CsNa3P4O12·4H2O in Imm2 by r2SCAN meta-GGA → rms displacement along one axis at 298 K (Cs) 0.190 Å, rms displacement along one axis at 298 K (Na) 0.127 Å, rms displacement along one axis at 298 K (H) 0.200 Å, rms displacement along one axis at 298 K (P) 0.104 Å, rms displacement along one axis at 298 K (O) 0.138 Å
NaIO3 in Pnma by r2SCAN meta-GGA → rms displacement along one axis at 298 K (Na) 0.124 Å, rms displacement along one axis at 298 K (I) 0.105 Å, rms displacement along one axis at 298 K (O) 0.129 Å
TlHg5Cl11 in C2/m by r²SCAN+rVV10 → rms displacement along one axis at 298 K (Tl) 0.258 Å, rms displacement along one axis at 298 K (Hg) 0.170 Å, rms displacement along one axis at 298 K (Cl) 0.171 Å
FeTi2O2(PO4)2 in P21/c by r²SCAN+U → rms displacement along one axis at 298 K (Fe) 0.081 Å, rms displacement along one axis at 298 K (Ti) 0.072 Å, rms displacement along one axis at 298 K (P) 0.069 Å, rms displacement along one axis at 298 K (O) 0.095 Å
PbHoCuSe3 in Pnma by r2SCAN meta-GGA → rms displacement along one axis at 298 K (Pb) 0.177 Å, rms displacement along one axis at 298 K (Ho) 0.097 Å, rms displacement along one axis at 298 K (Cu) 0.130 Å, rms displacement along one axis at 298 K (Se) 0.100 Å
Y2TeSe2 in Immm by r²SCAN+rVV10 → rms displacement along one axis at 298 K (Y) 0.096 Å, rms displacement along one axis at 298 K (Te) 0.165 Å, rms displacement along one axis at 298 K (Se) 0.097 Å
SnMn2S4 in Cmmm by r2SCAN meta-GGA → rms displacement along one axis at 298 K (Mn) 0.111 Å, rms displacement along one axis at 298 K (Sn) 0.087 Å, rms displacement along one axis at 298 K (S) 0.090 Å
CaGa2O4 in Pna21 by r2SCAN meta-GGA → rms displacement along one axis at 298 K (Ca) 0.093 Å, rms displacement along one axis at 298 K (Ga) 0.079 Å, rms displacement along one axis at 298 K (O) 0.098 Å
WBrCl3 in P-1 by r²SCAN+U+rVV10 → rms displacement along one axis at 298 K (W) 0.122 Å, rms displacement along one axis at 298 K (Br) 0.140 Å, rms displacement along one axis at 298 K (Cl) 0.155 Å
spinel MnLu2Se4 by r²SCAN+rVV10 → rms displacement along one axis at 298 K (Lu) 0.102 Å, rms displacement along one axis at 298 K (Mn) 0.107 Å, rms displacement along one axis at 298 K (Se) 0.100 Å
Rb2Ba6Sb5HO in I4/mcm by r²SCAN+rVV10 → rms displacement along one axis at 298 K (Rb) 0.158 Å, rms displacement along one axis at 298 K (Ba) 0.123 Å, rms displacement along one axis at 298 K (Sb) 0.122 Å, rms displacement along one axis at 298 K (O) 0.122 Å, rms displacement along one axis at 298 K (H) 0.231 Å
Ca2LaRuO6 in P-1 by r2SCAN meta-GGA → rms displacement along one axis at 298 K (Ca) 0.090 Å, rms displacement along one axis at 298 K (La) 0.075 Å, rms displacement along one axis at 298 K (Ru) 0.058 Å, rms displacement along one axis at 298 K (O) 0.092 Å
ZrS2 in R-3m by r²SCAN+rVV10 → rms displacement along one axis at 298 K (Zr) 0.111 Å, rms displacement along one axis at 298 K (S) 0.103 Å
Ba3Bi2RuO9 in P-1 by r2SCAN meta-GGA → rms displacement along one axis at 298 K (Ba) 0.100 Å, rms displacement along one axis at 298 K (Bi) 0.075 Å, rms displacement along one axis at 298 K (Ru) 0.062 Å, rms displacement along one axis at 298 K (O) 0.125 Å
CsKSiSeS2 in C2/m by r²SCAN+rVV10 → rms displacement along one axis at 298 K (Cs) 0.163 Å, rms displacement along one axis at 298 K (K) 0.178 Å, rms displacement along one axis at 298 K (Si) 0.129 Å, rms displacement along one axis at 298 K (Se) 0.167 Å, rms displacement along one axis at 298 K (S) 0.154 Å
C15b Cu5Zr by r2SCAN meta-GGA → rms displacement along one axis at 298 K (Zr) 0.076 Å, rms displacement along one axis at 298 K (Cu) 0.084 Å
TbH2Br in R-3m by r²SCAN+rVV10 → rms displacement along one axis at 298 K (Tb) 0.080 Å, rms displacement along one axis at 298 K (H) 0.151 Å, rms displacement along one axis at 298 K (Br) 0.098 Å
ZrBa4O6 in R-3c by r2SCAN meta-GGA → rms displacement along one axis at 298 K (Ba) 0.097 Å, rms displacement along one axis at 298 K (Zr) 0.072 Å, rms displacement along one axis at 298 K (O) 0.101 Å
InSbTe3 in R3m by r²SCAN+rVV10 → rms displacement along one axis at 298 K (In) 0.142 Å, rms displacement along one axis at 298 K (Sb) 0.121 Å, rms displacement along one axis at 298 K (Te) 0.119 Å
Zn6La2Ge3 in P-62m by r2SCAN meta-GGA → rms displacement along one axis at 298 K (La) 0.076 Å, rms displacement along one axis at 298 K (Zn) 0.110 Å, rms displacement along one axis at 298 K (Ge) 0.080 Å
InBeLa3S7 in P63 by r2SCAN meta-GGA → rms displacement along one axis at 298 K (La) 0.098 Å, rms displacement along one axis at 298 K (Be) 0.104 Å, rms displacement along one axis at 298 K (In) 0.090 Å, rms displacement along one axis at 298 K (S) 0.097 Å
TbCrO3 in Pnma by r²SCAN+U → rms displacement along one axis at 298 K (Tb) 0.062 Å, rms displacement along one axis at 298 K (Cr) 0.052 Å, rms displacement along one axis at 298 K (O) 0.070 Å
LuO2H2Cl in P21/m by r²SCAN+rVV10 → rms displacement along one axis at 298 K (Lu) 0.076 Å, rms displacement along one axis at 298 K (O) 0.085 Å, rms displacement along one axis at 298 K (H) 0.157 Å, rms displacement along one axis at 298 K (Cl) 0.102 Å
In2NiCa in Cmcm by r2SCAN meta-GGA → rms displacement along one axis at 298 K (Ca) 0.104 Å, rms displacement along one axis at 298 K (Ni) 0.094 Å, rms displacement along one axis at 298 K (In) 0.094 Å
InLiK2As2 in Cmce by r²SCAN+rVV10 → rms displacement along one axis at 298 K (K) 0.138 Å, rms displacement along one axis at 298 K (Li) 0.141 Å, rms displacement along one axis at 298 K (In) 0.103 Å, rms displacement along one axis at 298 K (As) 0.107 Å
Mo3W in Fm-3m by r2SCAN meta-GGA → rms displacement along one axis at 298 K (W) 0.050 Å, rms displacement along one axis at 298 K (Mo) 0.051 Å
SrBaO2 in R-3m by r2SCAN meta-GGA → rms displacement along one axis at 298 K (Ba) 0.090 Å, rms displacement along one axis at 298 K (Sr) 0.085 Å, rms displacement along one axis at 298 K (O) 0.100 Å
Co21Mn2B6 in Fm-3m by r2SCAN meta-GGA → rms displacement along one axis at 298 K (Mn) 0.078 Å, rms displacement along one axis at 298 K (Co) 0.069 Å, rms displacement along one axis at 298 K (B) 0.079 Å
Al2Ru in I4/mmm by r2SCAN meta-GGA → rms displacement along one axis at 298 K (Ru) 0.053 Å, rms displacement along one axis at 298 K (Al) 0.067 Å
AlCr4B6 MAB phase by r2SCAN meta-GGA → rms displacement along one axis at 298 K (Cr) 0.050 Å, rms displacement along one axis at 298 K (Al) 0.063 Å, rms displacement along one axis at 298 K (B) 0.059 Å
AlInZn3O6 in R3m by r2SCAN meta-GGA → rms displacement along one axis at 298 K (Zn) 0.080 Å, rms displacement along one axis at 298 K (In) 0.068 Å, rms displacement along one axis at 298 K (Al) 0.065 Å, rms displacement along one axis at 298 K (O) 0.075 Å
Nb6MnK2Cl18 in R-3 by r²SCAN+U → rms displacement along one axis at 298 K (K) 0.222 Å, rms displacement along one axis at 298 K (Mn) 0.113 Å, rms displacement along one axis at 298 K (Nb) 0.088 Å, rms displacement along one axis at 298 K (Cl) 0.118 Å